{"formula": "A-type La2O3", "case": "N_O–H_i center, charge +1, spin 1/2, on the O site with 6 La at a mean 2.73 Å, about C1 symmetry, nucleus: La with 6 O at 2.30 to 2.78 Å and 1 N at 2.78 Å, 2.78 Å from the atom with the most spin", "xc": "r²SCAN on HSE06 geometries", "remark": "this charge is never the stable one", "N↑ − N↓ in the atom's Voronoi cell [electrons]": 0.011}
{"formula": "ferroelectric orthorhombic HfO2", "case": "Ti_Hf–Vac_O center, charge -2, spin 1, on the O site with 4 Hf at a mean 2.18 Å, about C1 symmetry, nucleus: Hf with 6 O at 2.06 to 2.22 Å, 3.21 Å from the atom with the most spin", "xc": "r²SCAN on HSE06 geometries", "remark": "the electron may be partly the host's own", "N↑ − N↓ in the atom's Voronoi cell [electrons]": 0.042}
{"formula": "zincblende GaP", "sg": "F-43m, no. 216", "case": "Si_Ga–Si_Ga center, charge +1, spin 1/2, about C2v symmetry, nucleus: Ga with 4 P at 2.36 to 2.37 Å, 6.69 Å from the atom with the most spin, mean of 2 alike", "xc": "HSE06 hybrid DFT", "N↑ − N↓ in the atom's Voronoi cell [electrons]": 0.001, "s contribution to the site's PAW-sphere spin magnetisation [electrons]": 0.001}
{"formula": "rutile (TiO2)", "case": "point defect Re_Ti, charge 0, spin 3/2, about D2h symmetry, nucleus: Ti with 6 O at 1.92 to 2.00 Å, 2.99 Å from the atom with the most spin, mean of 2 alike", "xc": "r²SCAN on HSE06 geometries", "N↑ − N↓ in the atom's Voronoi cell [electrons]": 0.033}
{"formula": "4H-SiC", "sg": "P63mc, no. 186", "case": "vanadium substitutional on silicon complexed with a silicon vacancy defect, 4H polytype, charge -1, spin 1, on the hexagonal site of Si and the quasi-cubic site of Si, about Cs symmetry, nucleus: C with 3 Si at 1.84 Å, with the most spin", "xc": "r²SCAN on HSE06 geometries", "N↑ − N↓ in the atom's Voronoi cell [electrons]": 0.596}
{"formula": "ordered Hf0.5Zr0.5O2", "sg": "Pc, no. 7", "case": "F_O–Y_Hf center, polar orthorhombic phase, Hf and Zr in alternate (001) planes, charge -1, spin 1/2, on the O site with 1 Hf and 2 Zr at a mean 2.11 Å, about C1 symmetry, nucleus: Zr with 6 O at 2.11 to 2.39 Å and 1 F at 2.18 Å, with the most spin", "xc": "PBEsol on HSE06 geometries", "remark": "this charge is never the stable one", "N↑ − N↓ in the atom's Voronoi cell [electrons]": 0.340}
{"formula": "wurtzite AlN", "sg": "P63mc", "case": "O on N's site next to S on N's site, charge +1, spin 1/2, about C1 symmetry, nucleus: Al with 2 N at 1.86 to 1.87 Å, 1 O at 1.97 Å and 1 S at 2.28 Å, with the most spin", "xc": "HSE06 hybrid DFT", "remark": "this charge is never the stable one", "N↑ − N↓ in the atom's Voronoi cell [electrons]": 0.308, "s contribution to the site's PAW-sphere spin magnetisation [electrons]": 0.045, "N_p↑ − N_p↓ in the atom's PAW sphere [electrons]": 0.069, "d contribution to the site's PAW-sphere spin magnetisation [electrons]": 0.021}
{"formula": "zircon-type HfSiO4", "case": "Al_Si–F_O center, charge -1, spin 1/2, about Cs symmetry, nucleus: F with 1 Al at 1.74 Å and 2 Hf at 2.23 to 2.35 Å, part of the defect, 2.23 Å from the atom with the most spin", "xc": "HSE06 hybrid DFT", "remark": "this charge is never the stable one", "N↑ − N↓ in the atom's Voronoi cell [electrons]": 0.046, "N_p↑ − N_p↓ in the atom's PAW sphere [electrons]": 0.005}
{"formula": "diamond-cubic Ge", "sg": "Fd-3m", "case": "C on Ge's site next to a vacancy of Ge, at the measured lattice, charge -3, spin 1/2, about Cs symmetry, nucleus: Ge with 1 C at 1.99 Å and 3 Ge at 2.49 to 2.51 Å, 1.99 Å from the atom with the most spin, mean of 3 alike", "xc": "r²SCAN on HSE06 geometries", "N↑ − N↓ in the atom's Voronoi cell [electrons]": -0.016}
{"formula": "monoclinic ZrO2", "case": "point defect Pt_Zr, charge +2, spin 1, about C1 symmetry, nucleus: Zr with 7 O at 2.06 to 2.26 Å, 4.33 Å from the atom with the most spin", "xc": "HSE06 hybrid DFT", "remark": "a lower, rearranged state exists", "N↑ − N↓ in the atom's Voronoi cell [electrons]": 0.002, "s contribution to the site's PAW-sphere spin magnetisation [electrons]": 0.002, "N_p↑ − N_p↓ in the atom's PAW sphere [electrons]": 0.001}
{"formula": "alpha-quartz SiO2", "case": "Hf_Si–Zr_Si center, charge -1, spin 1/2, about C1 symmetry, nucleus: Si with 4 O at 1.58 to 1.63 Å, 5.16 Å from the atom with the most spin", "xc": "PBEsol on HSE06 geometries", "remark": "a lower, rearranged state exists", "N↑ − N↓ in the atom's Voronoi cell [electrons]": 0.005}
{"formula": "α-Al2O3", "case": "C_O–Si_Al center, charge +1, spin 1, about C1 symmetry, nucleus: C with 1 Si at 1.83 Å and 3 Al at 2.00 to 2.18 Å, part of the defect and with the most spin", "xc": "r²SCAN on HSE06 geometries", "N↑ − N↓ in the atom's Voronoi cell [electrons]": 1.432}
{"formula": "zinc-blende InP", "sg": "F-43m", "case": "Si on In's site next to interstitial H, charge +1, spin 1/2, about C3v symmetry, nucleus: In with 4 P at 2.54 to 2.59 Å, 6.86 Å from the atom with the most spin, mean of 3 alike", "xc": "HSE06 hybrid DFT", "remark": "this charge is never the stable one", "N↑ − N↓ in the atom's Voronoi cell [electrons]": 0.017, "s contribution to the site's PAW-sphere spin magnetisation [electrons]": 0.005, "N_p↑ − N_p↓ in the atom's PAW sphere [electrons]": 0.011, "d contribution to the site's PAW-sphere spin magnetisation [electrons]": 0.003}
{"formula": "C", "sg": "Fd-3m", "case": "Rh on C's site, charge 0, spin 1/2, about C3v symmetry, nucleus: C with 4 C at 1.52 to 1.54 Å, 3.65 Å from the atom with the most spin, mean of 3 alike", "xc": "r²SCAN on HSE06 geometries", "N↑ − N↓ in the atom's Voronoi cell [electrons]": 0.008}
{"formula": "zinc-blende SiGe", "sg": "F-43m", "case": "Ni on Si's site, an ordered alloy, charge -2, spin 1, about C3v symmetry, nucleus: Ni with 4 Ge at 2.33 Å, part of the defect and with the most spin", "xc": "PBEsol on HSE06 geometries", "remark": "not a gapped ground state in this method", "N↑ − N↓ in the atom's Voronoi cell [electrons]": 0.874}
{"formula": "ZB GaAs", "case": "C_As–Ga_As center, charge 0, spin 1/2, about Cs symmetry, nucleus: As with 4 Ga at 2.45 to 2.47 Å, 4.02 Å from the atom with the most spin, mean of 2 alike", "xc": "r²SCAN on HSE06 geometries", "remark": "probably depends on the cell's size", "N↑ − N↓ in the atom's Voronoi cell [electrons]": 0.061}